First-principles data

We ran SCAN on TaMoO5 (P4/nmm) (remark: doubtful: it includes the strain energy of another functional's geometry) and found that its E_form is -2.51 eV per atom.